| Crystal | Space group | Case | Theory | Remark | Total magnetic moment per cell [Bohr magnetons] | Largest atomic spin magnetic moment [Bohr magnetons] |
|---|---|---|---|---|---|---|
| ZnWO4 | P2/c | Ir substituting for Zn, 1 in 4 | LDA | doubtful | 0.000 | 0.000 |
| Ca₆Sn₂NF | Fm3̄m, #225 | neutral calcium interstitial (Caᵢ), supercell of 30 atoms | LDA | doubtful: a missing or small moment may come from starting with too little spin, or none | 0.000 | 0.000 |
| wurtzite CdSe | P63mc | Fe substituting for Cd, 1 in 18 | r²SCAN | doubtful: the moment doesn't fit the electron count, so bands are partly filled on this k-mesh | 4.115 | 3.499 |
| Na₂ScAgF₆ | R3, #146 | neutral fluorine interstitial (Fᵢ), supercell of 30 atoms | r2SCAN+D3(BJ)-ATM | - | 1 | 0.373 |
| beta-germanium nitride | P6₃/m, #176 | magnesium atom occupying a germanium lattice site (Mg_Ge), sublattice concentration 1/12 | Hartree-Fock | doubtful: the cell isn't fully relaxed | 2 | 0.772 |
| M-type yttrium tantalate | - | cadmium atom occupying a tantalum lattice site (Cd_Ta), sublattice concentration 1/4 | PBEsol | - | 2.999 | 0.538 |
| Al₇P₂As₅ | I4̄m2, #119 | neutral aluminum antisite on the arsenic site (Al_As) (site 2 of 3), supercell of 70 atoms | r²SCAN | - | 2 | 0.364 |
| antifluorite magnesium germanide | Fm3̄m, #225 | vanadium atom occupying a magnesium lattice site, sublattice concentration 1/32 | LDA | doubtful: the moment doesn't fit the electron count, so bands are partly filled on this k-mesh | 2.733 | 2.015 |
| AlBN₂ | C222, #21 | carbon atom occupying a nitrogen lattice site (C_N) (next to 4 B), +3% biaxial strain in the (110) plane (cubic {100}), 1 in 16 substituted | PBEsol | - | 0.998 | 0.204 |
| In6PAs4Sb | P3m1 | neutral In vacancy (site 2 of 6), 36-atom cell | r2SCAN+D3(BJ)-ATM | doubtful: the moment doesn't fit the electron count, so bands are partly filled on this k-mesh | 1.666 | 0.325 |
| ordered CuAlS₀.₅Se₁.₅ | C2, #5 | cobalt atom occupying a copper lattice site (Co_Cu), 25% Co substitution | LDA | - | 2 | 1.752 |
| Na₃AuO₂ | P4₂/mnm, #136 | manganese atom occupying a gold lattice site (Mn_Au), sublattice concentration 1/8 | r2SCAN+rVV10 | - | 4 | 3.471 |
| monoclinic arsenic triselenide | - | bismuth atom occupying a selenium lattice site (Bi_Se) (site 2 of 3), sublattice concentration 1/24 | r2SCAN+rVV10 | - | 1 | 0.326 |
| Zn₇S₂Te₅ | R3m, #160 | neutral zinc vacancy (V_Zn) (site 6 of 7), supercell of 42 atoms | BEEF-vdW | doubtful | 0.359 | 0.058 |
| AuCoF₆ | - | rhodium atom occupying a cobalt lattice site (Rh_Co) in a sheet, sublattice concentration 1/4 | PBEsol | - | 12 | 2.811 |
| W₂CrS₄Se₂ | P3m1, #156 | neutral selenium antisite on the tungsten site (Se_W) (site 2 of 2), supercell of 36 atoms | LDA | - | 0.000 | 0.006 |